Within r2SCAN+rVV10, C32H20N4 (P-1) is found to have an electron effective mass of 2.60 electron masses. orthorhombic Ca₃GaSb₃ (#64) was studied in r2SCAN+rVV10, where its electron effective mass equals 0.41 electron masses. C6H14N4S2 (P-1) was studied in r2SCAN+rVV10, where its shear modulus equals 5.5 GPa, its Young's modulus equals 14.3 GPa, its Poisson ratio equals 0.31, its density equals 1.32 g/cm³, its hydrostatic bulk modulus equals 11.7 GPa and its universal anisotropy index equals 1.7. Within r2SCAN+rVV10, WCl6 (R-3) is found to have a nearest neighbours (W–Cl) of 2.29 Å.